DFT results

Calculations on C2 Ge4 Si4 Sn1 Zr1 [Pmm2, no. 25] (2:2 superlattice) with DFT-PBEsol yield a mean distance from Zr to its 2 nearest neighbours of 2.172 Å.